Compound  Case  Functional  Remark  Result
the reaction SiBrN(CH3)2* → N(CH3)2* + SiBr* on Si-terminated C54-TiSi2(111)  -  rev-vdW-DF2  not checked against measurements  surface reaction energy ΔE, each adsorbate in its own cell 0.13 eV
initially clean Cu(111) after adsorption of 9.1 S atoms per nm²  periodic surface cell, 0.66 nm² in area  r²SCAN+rVV10  a rebuilt layer, which a real surface needn't reach; from a provisional projection  ICOHP_avg,before of retained Cu–Cu back bonds for surface Cu that ends up bonded to 1 added S -0.83 eV; average back-bond ICOHP to Cu after surface modification (unbroken bonds, surface Cu with 1 added S) -0.79 eV
InGaZnO₄ in the amorphous phase  Zn atom (bonded to 5 O; 2.93 Å from the defect) at an O vacancy (charge 0; the missing O was bonded to 1 In and 2 Ga; nearest metals Ga at 1.6 Å, Ga at 1.8 Å, In at 2.3 Å, Zn at 2.9 Å and Zn at 3.0 Å)  HSE06 on r²SCAN geometries  such values missed their lab check; a learned potential made the glass  electric quadrupole interaction constant C_Q(⁶⁷Zn) -15.4 MHz
β-Si₃N₄(0001) slab capped with 6.0 NH₂/nm² and 6.0 NH/nm²  etch step (*N)2(*NH)Si(OCH3) + HF(g) → (*N)2SiF(OCH3)···*NH2 (HF adding across the Si-N back bond (to *NH)), simulation box with 1.50 nm² in-plane area  transition-state theory on HSE06-D3(BJ)//r²SCAN+rVV10 with a CCSD(T) cluster correction  r2SCAN+rVV10 missed its lab check on barriers  log10(r/s⁻¹) for barrier crossing per vacant site from the gas at 1 Torr and 250 °C -7.0; log10(r/s⁻¹) for barrier crossing per vacant site from the gas at 1 Torr and 600 °C -3.3; log10 of the rate constant in s⁻¹ for reaction from the adsorbed state at 25 °C -15.3; log10 of the rate constant in s⁻¹ for reaction from the adsorbed state at 250 °C -3.4; log10 of the rate constant in s⁻¹ for reaction from the adsorbed state at 600 °C 2.9